Simulation summary

At the HSE06 on r²SCAN+rVV10 geometries level, a free-standing (111) film of 3 cation layers cut from polar orthorhombic (Pca21) HfO2 (polar axis c, with 4 H2O taken up on each face and 1 × (H⁺ taken off on the positive face and H⁺ added on the negative face) per 45 Å² cell) (remark: not checked against measurements) shows a surface energy per unit area (mean of both faces, relative to the crystal and free H2O at 0 K) of -0.2 J/m², a total energy referenced to the bulk monoclinic (P21/c) crystal and isolated H$_2$O molecules at T = 0 K of -27.3 meV per cation, a total energy of the corresponding bulk phase relative to the bulk m-phase (P21/c) of 72.4 meV per cation and a ΔE per cell for H$_2$O uptake by the bare film (ΔE < 0 is favorable) of -8.401 eV.